Simulation summary

trigonal HfTeSe (P3m1)
functional: DFT-PBE
remark: doubtful: it includes the strain energy of another functional's geometry
E_mix (ref. HfSe2 and HfTe2, both P-3m1): -2.274 meV atom⁻¹